Calculated properties

| Compound | System | Theory | Remark | Result |
|---|---|---|---|---|
| a regular As-As bond near the interface of Al2O3 on As-terminated In0.5Ga0.5As(001) | 1.2 Å into the In0.5Ga0.5As from interface 2, the lower As-terminated (001) face of In0.5Ga0.5As against Al2O3, total charge 0, reaction: As-As + H2 → As-H + H-As | r²SCAN | one path at one site in one model; a higher saddle may be missing; more than one step, with one saddle converged; not checked against measurements | E_TS − E_IS 0.87 eV; activation energy for the reverse reaction, E_a,r 0.95 eV |
| O vacancy near the interfaces of HfO2 over SiO2 on Si(110) | 0.3 Å into the amorphous SiO2 from interface 1, the upper (110) face of Si against SiO2, total charge 0, reaction: Si-Si + H2 → Si-H + H-Si | r²SCAN | one path at one site in one model; not checked against measurements | E_TS − E_IS 1.17 eV; activation energy for the reverse reaction, E_a,r 2.34 eV; total-energy change from initial to final state -1.17 eV |